Simulation summary

[MACE-MPA-0 (machine-learned potential)] rhombohedral ordered Sc0.5Ga0.5N in R-3m, neutral gallium-on-scandium antisite defect (Ga_Sc), 28-atom cell, from the pure elements: formation energy = 3.89 eV
[LAK] rhombohedral ordered AlAs0.5Sb0.5 in R3m, neutral aluminum-on-antimony antisite defect (Al_Sb), 28-atom cell, from the pure elements (remark: doubtful: it includes the strain energy of another functional's geometry): formation energy = 2.70 eV
[DFT-LDA] WMoGeSi3 in P4mm, neutral Si-on-Ge antisite, 24-atom cell, from the pure elements: formation energy = -0.60 eV
[r2SCAN meta-GGA] TaSe2, neutral Ta vacancy in a sheet, 36-atom cell, Se-rich (remark: doubtful: it includes the strain energy of another functional's geometry): formation energy = 0.00 eV
[DFT (PBEsol)] Zr2TaCo2Si3 in Cmc21, neutral Si vacancy (site 3 of 3), 48-atom cell, from the pure elements: formation energy = 4.43 eV
[DFT (PBE)] orthorhombic ordered Ge0.25Si0.75O2 in Cmmm, neutral oxygen vacancy (V_O) (site 3 of 3), 24-atom cell, from the pure elements: formation energy = 4.47 eV
[r2SCAN meta-GGA] monoclinic CHf2N in P2/m, neutral hafnium vacancy (V_Hf) (site 1 of 4), 24-atom cell, from the pure elements: formation energy = 5.10 eV
[rSCAN] orthorhombic ISSb in Pnma, neutral antimony vacancy (V_Sb), 24-atom cell, from the pure elements (remark: doubtful: it includes the strain energy of another functional's geometry): formation energy = 3.68 eV
[WC] tetragonal AsB2N in P-4m2, neutral arsenic-on-nitrogen antisite defect (As_N), 32-atom cell, from the pure elements (remark: doubtful: it includes the strain energy of another functional's geometry): formation energy = 0.88 eV
[DFT (PBE)] monoclinic lanthanum yttrium niobium oxide LaYNb2O8 in C2, neutral native niobium interstitial (Nb_i), 24-atom cell, from the pure elements: formation energy = 2.83 eV
[r2SCAN meta-GGA] monoclinic GeLaO5Y in Pc, neutral hydrogen interstitial (H_i), 32-atom cell, from the pure elements: formation energy = 2.12 eV
[r2SCAN meta-GGA] Ga2NAs in R3m, neutral H interstitial, 28-atom cell, from the pure elements (remark: doubtful: it includes the strain energy of another functional's geometry): formation energy = -0.23 eV
[PET-MAD-S 1.6 (machine-learned potential)] rhombohedral thallium gold phosphide TlAuP2 in R3m, neutral gold-on-phosphorus antisite defect (Au_P) (next to 1 Au and 3 Tl), 28-atom cell, from the pure elements: formation energy = -0.28 eV
[r2SCAN meta-GGA] BaHfO2S in P4mm, neutral O vacancy, 30-atom cell, from the pure elements (remark: doubtful: it includes the strain energy of another functional's geometry): formation energy = 6.98 eV
[MACE-MPA-0 (machine-learned potential)] trigonal GeSeSn2Te2 in P3m1, neutral tin vacancy (V_Sn) (next to 6 Te), 24-atom cell, from the pure elements: formation energy = 0.62 eV
[rSCAN] orthorhombic ordered Si0.5Ge0.5 in Pmma, neutral germanium vacancy (V_Ge), 32-atom cell, Ge-rich (remark: doubtful: it includes the strain energy of another functional's geometry): formation energy = 3.57 eV